First-principles data

MnRuCoGa (F-43m, No. 216), (110) face, 4.1 Å thick by PBEsol => E_surf 2.32 J/m2
BaCaSn (Pnma, No. 62) by HSE03 => calculated direct band gap 0.576 eV
AlSBr (C2/m, No. 12), Cd replacing Al, site fraction 1/12 by rVV10 => energy of substitution 2.74 eV
Nb4AlC2 (Cmcm, No. 63) by r²SCAN+SOC => density of states within about 0.4 eV of the Fermi energy 0.402 states/eV per atom
CaCuIn (P-62m, No. 189), (10-10) face, 19.1 Å thick by r²SCAN+SOC => calculated band-gap energy 0.00 eV
In2BiS4 (Imma, No. 74) by r2SCAN => unit cell dimension a 7.933 angstrom, b-axis lattice constant 8.105 angstrom, cell length c 11.32 angstrom, theoretical density 5.172 g/cm3, avg. NN distance r_NN 2.634 angstrom, mean interatomic distance between sulfur and its 4 nearest neighbouring atoms 2.720 angstrom
Sr2PdZn (R3m, No. 160), (11-20) face, 6.6 Å thick by r2SCAN => E_surf 0.66 J/m2
Sr4AsPClBr (P2/m) by HSE06 => calculated band-gap energy 2.13 eV
SrCaZnP2 (Cmc21), (100) surface, 8.2 Å film by r2SCAN => calculated band-gap energy 1.14 eV
Ba2Ag4Ga3Al (C222), Cd substituting for Ag (site 1 of 3), 1 in 12 by r2SCAN => density of states within about 0.4 eV of the Fermi energy 0.539 states/eV per atom
melilite-type Be2Nd2SiO7 by HLE17 => calculated band-gap energy 1.00 eV
BaIn2O4 (P21/m, No. 11) by TASK => median of the optical transition energies 10.44 eV
Sr3Al2Si2 (C2/m, No. 12), Sn replacing Al, site fraction 1/10 by r²SCAN+SOC => density of states within about 0.4 eV of the Fermi energy 0.304 states/eV per atom
HfSeH2 (R3m, No. 160), neutral Hf vacancy, relative to the pure elements, supercell of 32 atoms by BLYP (remark: doubtful: it includes the strain energy of another functional's geometry) => formation energy 5.47 eV
PtCu5Zn6 (Immm, No. 71), (001) face, 17.2 Å thick by HSE06 => density of states within about 0.2 eV of the Fermi energy 0.273 states/eV per atom
Ti2CrCN2 (Immm), (001) surface, 13.3 Å film by optB88-vdW (remark: doubtful: it includes the strain energy of another functional's geometry) => E_surf 2.90 J/m2
Y3AgGa12 (P4/mmm, No. 123), neutral Ga vacancy (site 1 of 5), supercell size: 32 atoms by r²SCAN+SOC => density of states within about 0.4 eV of the Fermi energy 0.339 states/eV per atom
Sr3Pd2Sn3 (C2/m, No. 12), (010) face, 4.7 Å thick by HSE12s (remark: doubtful: it includes the strain energy of another functional's geometry) => E_surf 0.90 J/m2
Nb6PtGe (Pm-3, No. 200), neutral Pt vacancy, relative to the pure elements, supercell of 32 atoms by optB88-vdW (remark: doubtful: it includes the strain energy of another functional's geometry) => formation energy 4.16 eV
NiAs-type AlP (P63/mmc, No. 194) by r2SCAN => unit cell dimension a 3.589 angstrom, cell length c 5.711 angstrom, theoretical density 3.021 g/cm3, avg. NN distance r_NN 2.516 angstrom, mean interatomic distance between aluminum and its 6 nearest neighbouring atoms 2.516 angstrom [measured: AlP (cubic, F-43m): density = 2.4 g/cm³ (300 K)]
Zr2TaS6, neutral Zr vacancy in a sheet, relative to the pure elements, supercell of 27 atoms by PBEsol => formation energy 6.52 eV
In3Te4 (R-3m, No. 166), Pb replacing In (site 1 of 2), site fraction 1/12 by rVV10 => energy of substitution 0.08 eV
LaRu2SiAs (I4mm) by PET-OMAD-S (machine-learned potential) => elastic tensor component C44 75.18 GPa, Poisson's ratio (Hill) 0.266, v_L (polycrystal) 5.214 km s⁻¹, v_t (polycrystal) 2.943 km s⁻¹, Debye temperature from elastic constants 373.4 K
MgCd2ZnTe4 (Pmm2, No. 25) by DSH => calculated largest energy gap near the Fermi level 2.421 eV, calculated highest occupied to lowest unoccupied eigenvalue gap 2.421 eV